Formula, Case, Method, Remark, Bader charge of the reacting Al atom at the transition state [e], Bader charge of the reacting N atom at the transition state [e], Bader charge of the reacting Cl atom at the transition state [e], Bader charge of the reacting H atom at the transition state [e]
AlN(10-10) surface with one terminal Al-F bond per top-layer Al and one terminal N-H bond per top-layer N, "etch step *NH + HCl(g) → Cl (on 1 Al) + *NH-H (HCl splitting its H-Cl bond), supercell cross-section 0.93 nm²", r2SCAN+rVV10, charges from the smooth valence density, 2.45, -1.95, -0.67, 0.46